Simulation summary

Task: estimate the HSE06 result for CaHfO3 (space group Pnma).
Answer: computed minimum vertical gap between the valence and conduction bands 4.52 eV

Task: estimate the PBE result for CsCu3S2 (space group P-3m1).
Answer: computed minimum vertical gap between the valence and conduction bands 1.87 eV